Calculated properties

Calculations on the reaction Rh(MeCp)(chd)* + H* → Rh(chd)* + MeCpH* on Rh(211) (MeCpH: 1-methylcyclopentadiene, chd: 1,3-cyclohexadiene) with harmonic transition-state theory on RPBE//rev-vdW-DF2 (remark: an adsorbate's ring lies on the surface, and has nearly left its metal; the saddle is only one stage's, and another may be higher; a lower path, on which other bonds change too, may exist; DFT didn't follow the whole path) yield a log10 of the forward rate constant in s⁻¹ at 200 °C, per site at unit coverages of 1.9, a log10 of the forward rate constant in s⁻¹ at 300 °C, per site at unit coverages of 3.8 and a log10 of the forward rate constant in s⁻¹ at 400 °C, per site at unit coverages of 5.2.
Calculations on the reaction Cu(hfac)(vtms)* → Cu(hfac)* + vtms* on Al-terminated θ-CuAl2(001) precovered with 5.5 C2H5 per nm² (1.83 nm² cell, hfac: hexafluoroacetylacetonate, vtms: vinyltrimethylsilane, SiC5H12) with harmonic transition-state theory on RPBE//rev-vdW-DF2 (remark: the surface itself rearranges; it may split as it lands; no saddle was found on the path; may be too fast, as any rise to the separated fragments isn't counted; the reactant is unbound in this method, so this means little) yield a log10 of the forward rate constant in s⁻¹ at 200 °C of -0.1, a log10 of the forward rate constant in s⁻¹ at 300 °C of 2.5 and a log10 of the forward rate constant in s⁻¹ at 400 °C of 4.4.
With harmonic transition-state theory on optB88-vdW//rev-vdW-DF2, we obtain for the reaction Ru(CH2CHCHCH2)(PhEt)* → Ru(PhEt)* + CH2CHCHCH2* on Ru(0001) (PhEt: ethylbenzene) (remark: the same calculation in rev-vdW-DF2 missed its lab check on barriers; a bond is so stretched that an adsorbate may be little more than its pieces; DFT didn't follow the whole path) a log10 of the forward rate constant in s⁻¹ at 200 °C of 4.7, a log10 of the forward rate constant in s⁻¹ at 300 °C of 5.9 and a log10 of the forward rate constant in s⁻¹ at 400 °C of 6.8.
Calculations on the surface step chd* → cyclo[CH2CHCHCHCHCH]* + H* on the Mo(110) surface carrying 1.8 preadsorbed CH2CHCHCH2 per nm² (1.12 nm² cell, chd: 1,3-cyclohexadiene) with harmonic transition-state theory on r2SCAN+rVV10//rev-vdW-DF2 (remark: the same calculation in rev-vdW-DF2 missed its lab check on clean surfaces' barriers; the layer has a lower arrangement that the search missed; may be too fast, as any rise to the separated fragments isn't counted) yield a log10 of the forward rate constant in s⁻¹ at 200 °C of 11.9, a log10 of the forward rate constant in s⁻¹ at 300 °C of 12.2 and a log10 of the forward rate constant in s⁻¹ at 400 °C of 12.3.
Calculations on the reaction Ir(CH2CHCH2)3* + O* → Ir(CH2CHCH2)2(CH2CCH2)* + OH* on Ir(111) precovered with 5.0 O per nm² (1.61 nm² cell) with harmonic transition-state theory on optB88-vdW//rev-vdW-DF2 (remark: the same calculation in rev-vdW-DF2 missed its lab check on clean surfaces' barriers; may be too fast, as any rise to the separated fragments isn't counted) yield a log10 of the forward rate constant in s⁻¹ at 200 °C, per site at unit coverages of 4.4, a log10 of the forward rate constant in s⁻¹ at 300 °C, per site at unit coverages of 5.9 and a log10 of the forward rate constant in s⁻¹ at 400 °C, per site at unit coverages of 7.0.
Calculations on the surface reaction CH3C(CH2)CH2* → CH3C(CH)CH2* + H* over η2-CuAl(001) (Al/Cu termination, b < c < a setting) with harmonic transition-state theory on rev-vdW-DF2 (remark: this method missed its lab check on barriers) yield a log10 of the forward rate constant in s⁻¹ at 200 °C of 0.9, a log10 of the forward rate constant in s⁻¹ at 300 °C of 3.0, a log10 of the forward rate constant in s⁻¹ at 400 °C of 4.6 and a base-10 logarithm of the per-site reverse rate constant in s⁻¹ at 300 °C and unit coverages of 5.5.
Calculations on Ni(tmeda)Cl2* + AlH2* → Ni(tmeda)Cl* + AlH2Cl* over Al-terminated NiAl(100) (tmeda: tetramethylethylenediamine) with harmonic transition-state theory on RPBE//rev-vdW-DF2 (remark: the barrier may be too low, as DFT didn't follow the whole path; the barrier may be far too high, as the path may not begin at the reactant's lowest pose) yield a log10 of the forward rate constant in s⁻¹ at 200 °C, per site at unit coverages of 8.2, a log10 of the forward rate constant in s⁻¹ at 300 °C, per site at unit coverages of 9.2, a log10 of the forward rate constant in s⁻¹ at 400 °C, per site at unit coverages of 9.9 and a base-10 logarithm of the per-site reverse rate constant in s⁻¹ at 300 °C and unit coverages of 6.7.
With harmonic transition-state theory on optB88-vdW//rev-vdW-DF2, we obtain for the elementary step SiHCl3* → SiHCl2* + Cl* on the Si termination of NbSi2(10-12) at 5.2 nm⁻² I precoverage (periodic surface cell of 1.53 square nanometres) (remark: the same calculation in rev-vdW-DF2 missed its lab check on clean surfaces' barriers; the surface itself rearranges) a log10 of the forward rate constant in s⁻¹ at 200 °C of -6.1, a log10 of the forward rate constant in s⁻¹ at 300 °C of -3.0 and a log10 of the forward rate constant in s⁻¹ at 400 °C of -0.8.
With harmonic transition-state theory on r2SCAN+rVV10//rev-vdW-DF2, we obtain for the reaction AlH3(N(CH3)3)* → AlH3* + N(CH3)3* on Al-terminated γ-TiAl(110) precovered with 3.7 CH3CH(CH3)O per nm² (periodic surface cell of 1.37 square nanometres) (remark: the same calculation in rev-vdW-DF2 missed its lab check on clean surfaces' barriers; the layer rearranges into a higher form than its reference, and a lower one may exist; it may split as it lands; the search may have missed a lower arrangement of the layer; the barrier may be far too high, as the top wasn't joined to the reactant; no saddle, as the path falls straight to the products; the slab's lower magnetic state isn't used; may be too fast, as any rise to the separated fragments isn't counted) a log10 of the forward rate constant in s⁻¹ at 200 °C of 3.6, a log10 of the forward rate constant in s⁻¹ at 300 °C of 5.4 and a log10 of the forward rate constant in s⁻¹ at 400 °C of 6.7.
With harmonic transition-state theory on RPBE//rev-vdW-DF2, we obtain for dissociation of adsorbed CH3N(CH3)CH2CH2N into CH3N(CH2)CH2CH2N* and H* on Al-terminated Ni2Al3(10-11) a log10 of the forward rate constant in s⁻¹ at 200 °C of -1.1, a log10 of the forward rate constant in s⁻¹ at 300 °C of 1.4, a log10 of the forward rate constant in s⁻¹ at 400 °C of 3.1 and a base-10 logarithm of the per-site reverse rate constant in s⁻¹ at 300 °C and unit coverages of -4.2.
Calculations on the reaction SiH3CH3* → CH3* + SiH3* on Ni/Si-terminated NiSi(010) (axes b < a < c) with harmonic transition-state theory on rev-vdW-DF2 (remark: this method missed its lab check on barriers) yield a log10 of the forward rate constant in s⁻¹ at 200 °C of 3.0, a log10 of the forward rate constant in s⁻¹ at 300 °C of 4.6, a log10 of the forward rate constant in s⁻¹ at 400 °C of 5.8 and a log₁₀ of the surface reaction probability per collision from the gas phase at 300 °C of -4.4.